compound, space group, case, theory, remark, result
gaseous Ti(NEtMe)2⁻, -, anion of: bis(ethylmethylamido)titanium, ωB97M-V//ωB97X-D3(BJ), spin-contaminated, 2S+1 (ground state) 2
orthorhombic HfO2 (hafnium oxide), "Pca21, No. 29", K_{Hf}, r2SCAN with HSE06 band edges + a polaron self-interaction correction, a charge may not be stable; such peaks were too low in GaN, peak photon energy emitted if electron capture by the -2 charge state is radiative 2.85 eV